PET-OMAD-S+D3(BJ) (machine-learned potential) run on tetragonal Be2TeS (P-4m2) finished: stiffness matrix element C44 = 62.01 GPa